Computed values

crystal  symmetry  system  method  remark  result
(1 0 1) tetragonal WTi2Ge2 surface  P4/mbm  thickness t = 12.3 Å  PBEsol  -  calculated band gap 0.00 eV
YCoBN  P4/nmm  -  r2SCAN  -  density of states within about 0.4 eV of the Fermi level 0.313 states/eV per atom
(1 1 0) tetragonal GaInYLa surface  P4mm  thickness t = 5.2 Å  HSE06  doubtful: it includes the strain energy of another functional's geometry  surface energy 0.92 J/m2
monoclinic Sr2SbSnP  P21/m  -  PBEsol  -  volume 32.4 Å³/atom
Ti3Zn2Ga  C2/m  Cd substituting for Ga, 1 in 6  BEEF-vdW  -  density of states within about 0.4 eV of the Fermi level 0.946 states/eV per atom
(1 0 0) tetragonal Na5BrI4 surface  I4/mmm  thickness t = 9.0 Å  HSE06  -  mean distance to the nearest neighbour 3.048 Å; distance between the film's outermost nuclei 7.178 Å; shortest distance between two atoms 2.892 Å
ScAu2Si  Cmcm  -  PBEsol  -  lattice constant a 3.990 Å; lattice constant b 9.912 Å; lattice constant c 6.943 Å; density 11.30 g/cm³; mean distance to the nearest neighbour 2.595 Å; shortest distance between two atoms 2.519 Å
hexagonal AlNi5  P-62m  -  HISS  -  calculated band gap 0.00 eV
orthorhombic AlAg  Fmm2  Au_Ag (site 2 of 4), substituted fraction x = 1/12  PBEsol  doubtful: it relaxed to a cell whose proportions differ from the given one's by over 8%  density of states within about 0.4 eV of the Fermi level 0.345 states/eV per atom
monoclinic Ga6PAs4Sb  Cm  Ge_Ga (site 1 of 6), substituted fraction x = 1/18  vdW-DF2  -  calculated gap between filled and empty levels 0.000 eV
ErCu2Si2  I4/mmm  (100) surface, 5.9 Å film  PBEsol  -  surface energy 1.69 J/m2
trigonal SnTi2O6  P-31m  -  HISS+SOC  -  calculated band gap 4.35 eV